Computed values

Compound & System & Theory & Average in-plane Young's modulus Y$_{2D}$ [N/m] \\
\hline
PbICl (lead chloride iodide) & sheet & revPBE & 13.78 \\
In$_{5}$GaSe$_{3}$Te$_{2}$S & sheet & PBEsol & 50.54 \\
ordered Sn$_{0.5}$Ge$_{0.5}$C & sheet & PBE+D3(BJ) & 116.6 \\
B$_{3}$P$_{2}$N & sheet & CHGNet 0.3.0 (machine-learned potential) & 61.11 \\
AlB$_{3}$P$_{4}$ & sheet & PET-OMat-S+D3(BJ) (machine-learned potential) & 93.72 \\
ordered AlTe$_{0.25}$Se$_{0.25}$S$_{0.5}$ & sheet & PBEsol & 70.05 \\
HfSe$_{2}$ (hafnium diselenide) & sheet & PBE & 72.89 \\
Ga$_{6}$Te$_{2}$SSe$_{3}$ & sheet & PBEsol & 68.19 \\
InGa2Al3Te6 & sheet & r2SCAN & 59.27 \\
Ga6Te3SeS2 & sheet & PBEsol & 65.44 \\
In$_{6}$Se$_{3}$Te$_{2}$S & sheet & PET-OMat-S (machine-learned potential) & 43.06 \\
Si5C3 & sheet & PBEsol & 122.7 \\